Oxygen-site fluorine complexed with oxygen-site nitrogen in bixbyite Y₂O₃ (charge +1, spin 1/2, about C1 symmetry, nucleus: N with 4 Y at 2.31 to 2.48 Å, part of the defect and with the most spin) was studied in r²SCAN on HSE06 geometries, where its ¹⁴N nuclear quadrupole coupling constant equals 6.31 MHz and its site spin magnetisation (Voronoi-cell integration) equals 0.843 electrons. The recoil ejection of Br from the surface of initially clean Ge(100)-p(2×2) (asymmetric dimers) with 4.7 Br/nm² added (kick along the outward normal to the Br atom, which has 1 Br-Ge bond to the surface and is outermost, 1.28 nm² cell at 0 K) was studied in r²SCAN (remark: Bader's method divides the host's own bonds unreliably), where its pre-recoil average Bader net charge of the germanium atoms bonded to it equals 0.39 e. Within DD-r²SCAN, lanthanum-site germanium complexed with an oxygen self-interstitial in A-type La₂O₃ (in its lowest form at each charge) (remark: not checked against measurements) is found to have a relaxation volume of the defect with charge -1, electron chemical potential at the VBM of 7.0 Å3, a relaxation volume for q = -1, E_F at the CBM of 6.5 Å3, a ∂E^f/∂ε_biax, (001) plane, tensile ε > 0, q = -1, E_F = VBM of 112 meV/%, a dE_f/dε for uniaxial stress ∥ [100] (ε > 0 in tension, q = -1, E_F = E_VBM, min. over orientations) of 14 meV/% and a max ∂E_form/∂ε for [100] uniaxial stress, tension positive, maximum taken over orientations, charge state q = -1, ε_F = VBM of 25 meV/%. The etch step (*Si)2(*SiI)SiI + F2(g) → (*Si)2SiIF + *SiIF (F2 breaking the Si-Si dimer bond) on I/Si(100)-(2×1) with I-Si-Si-I dimers (1.18 nm² cell) was studied in r²SCAN+rVV10 (remark: a ligand bridges two atoms, which the equation doesn't show; includes the strain of a crowded layer; its k-points omit Γ, so the gap may be too wide), where its calculated electronic band gap of the thin slab model at the end of the step, including surface states, with any evolved gas removed equals 1.39 eV. A Ga atom (bonded to 5 O; 3.28 Å from the defect) at an O vacancy holding one H (charge -1; as H on metal; the missing O was bonded to 3 Ga; nearest metals Ga at 1.7 Å, Ga at 1.7 Å, Ga at 2.0 Å, Ga at 3.3 Å and Ga at 3.3 Å) in amorphous Ga2O3 was studied in r²SCAN (remark: such values missed their lab check; a learned potential made the glass; metals trap two of the electrons), where its C_Q(⁷¹Ga) equals -13.6 MHz and its EFG asymmetry parameter η equals 0.69. Within r²SCAN, silver interstitial in amorphous InGaZnO₄ (charge +2, mean over cells) (remark: not checked against measurements; a learned potential made the glass) is found to have an E_m for migration 10 Å away from the lowest-energy site of 2.36 eV. Mo at the Ru(0001)/bilayer graphene coincidence interface (one solute atom per 0.82 nm², matched at 13:16 surface cells, rotated by 13.9°, graphene strained by -1% and -1%) was studied in RPBE+D4 (remark: the same calculation in r2SCAN missed its lab check; an idealized interface, with no sites tried inside the graphene; its dispersion energy is unsure; its electronic state is unsure), where its Rice-Wang strengthening energy per solute atom (negative if embrittling) with the solute on the graphene fracture surface equals 6.54 eV. the product complex of the gas-phase silylation WH2Cp2 + Si2Cl6 → WH(SiCl3)Cp2 + SiHCl3 (singlet) was studied in ωB97X-D3(BJ), where its ΔS(298 K, 1 bar) relative to separated reactants equals -170.0 J/(mol K) and its Hirshfeld charge of the first reactant fragment equals 0.23 e. Within a mean-field microkinetic model on RPBE//rev-vdW-DF2 (worse than guessing on published processes), thermal ALD of TiSi on Si-terminated TiSi(210) (axes b < c < a) from Ti(N(CH3)2)3Cp, then SiH2I2 (doses: 10 Pa for 2 s then 100 Pa for 10 s, with 5 s purges) (remark: this model missed its lab check; the model has no sink for the precursor's carbon, so any that stays limits growth; some by-products' volatility is assumed; no growth of TiSi; that may be false, as this functional puts deposition too far uphill) is found to have a net Si atom uptake per ALD cycle at 100 °C of 0.00 atoms/nm², a net Ti atom uptake per ALD cycle at 100 °C of 0.00 atoms/nm², a net Si atom uptake per ALD cycle at 200 °C of 0.00 atoms/nm², a net Ti atom uptake per ALD cycle at 200 °C of 0.00 atoms/nm², a net Si atom uptake per ALD cycle at 300 °C of 0.00 atoms/nm² and a net Ti atom uptake per ALD cycle at 300 °C of 0.00 atoms/nm². Within HSE, germanium-site mercury in argutite (GeO₂) (net spin 1 μB at charge -1 and 0 μB at charge -2) is found to have a configuration coordinate displacement ΔQ for the -1/-2 transition of 1.15 amu^½ Å and a maximum displacement of any atom between the q = -1 and q = -2 geometries of 0.10 Å. vacancy-compensated Sc-doped Pca2₁ Hf₀.₇₅Zr₀.₂₅O₂, Sc on 6.25% of cation sites and vacancies on 1.56% of O sites (stress-free, one quasi-random Hf23Zr7Sc2O63 cell, lowest unconstrained path found for polarization reversal in 32 formula units) was studied in DFT-LDA (remark: not checked against measurements), where its polarization reversal barrier equals 48.4 meV per formula unit. The etch step (*O)2SiF(OH) + HF(g) + NH3(g) → (*O)2SiF2 + H2O(g) + NH3(g) (HF replacing OH, with NH3 as the proton's relay) on hydroxylated (0001) surface of α-quartz SiO₂ with 9.7 geminal Si-OH groups per nm² (1.44 nm² cell) was studied in RPBE//r²SCAN+rVV10 (remark: r2SCAN+rVV10 missed its lab check on barriers; a higher saddle may lie on the way; a proton is already shared or passed in the adsorbed state; the saddle covers only a later part of the step; the saddle may be that of another motion), where its E_a (from the adsorbed state) equals 0.87 eV.